DFT results

SrFe2(P2O7)2 (1 1 2) [P-1] was studied in DFT-r2SCAN, where its surface energy equals 0.77 J m⁻².

Within DFT-HSE06, GaSiO3 [I41/a] is found to have a computed minimum direct band gap of 4.44 eV.

A neutral N vacancy defect (Vac_N) in ZrTiInN [P63mc] was studied in DFT-r2SCAN, where its vacancy-induced change in total magnetic moment equals 0.00 μ_B.

Within r2SCAN+rVV10, Ca8N5 [F-43m] (remark: the magnetic order is undecided) is found to have a magnetic moment per atom of 0.08 μ_B/atom.

Ga2Ge2O7 [P21/c] was studied in DFT-r2SCAN, where its ΔEf equals -1.86 eV/atom.

Nb4W5 [I4/mmm] was studied in DFT-r2SCAN, where its surface energy γ of the lowest-energy face in its most stable termination equals 2.32 J m⁻² and its work function of the most stable termination of the lowest-energy surface equals 4.64 eV.

TlPt2Se3 (0001) [P-3m1] was studied in r2SCAN+rVV10, where its semilocal EA equals 4.21 eV and its VBM depth below vacuum (semi-local functional) equals 4.49 eV.

KNaGdNbO5 [P4/nmm] was studied in DFT-r2SCAN, where its ΔEf equals -2.90 eV/atom.